Simulation summary

optB88-vdW gives a scandium dopant on an yttrium site (10-fold site) in Y3Pd2 (R-3, no. 148) (substituted fraction x = 1/18) a DOS near E_F (about ±0.4 eV) of 1.024 states/eV per atom.
GGA-PBEsol gives a cadmium dopant on a zinc site (12-fold site) in YPd4Zn8 (C2/m, no. 12) (substituted fraction x = 1/16) a DOS near E_F (about ±0.4 eV) of 0.438 states/eV per atom.
r²SCAN predicts that Co substituting for Ir (site 2 of 2) in Mg2Ir3Zn3 (Amm2) (1 in 9) (remark: doubtful: the run may have ended in a false, metastable or unconverged electronic or spin state) has a DOS near E_F (about ±0.4 eV) of 0.449 states/eV per atom, a DOS spin polarization near E_F of -6.89 %, a total magnetic moment per cell of 1.533 Bohr magnetons and a maximum spin magnetic moment on a single atom of 1.813 Bohr magnetons.
LDA predicts that Ag substituting for Cu (next to 8 Cu and 4 Rh) in RhNiCu6 (P4/mmm) (1 in 24) has a DOS near E_F (about ±0.4 eV) of 0.781 states/eV per atom.